First-principles data

PET-OMAD-S (machine-learned potential) gives the (100) surface of PtNiSi2 (Pmn21) (3.5 Å film) an E_surf of 1.70 J/m². PET-OMAD-S (machine-learned potential) predicts that trigonal GaInAs2(11-20) surface (P3m1) (10.4 Å film) has an E_surf of 0.47 J/m².